Within r²SCAN, a neutral oxygen monovacancy in orthorhombic Mn2GaO6 (No. 62) (in the oxygen-rich limit) is found to have a ΔEf of 0.0 eV.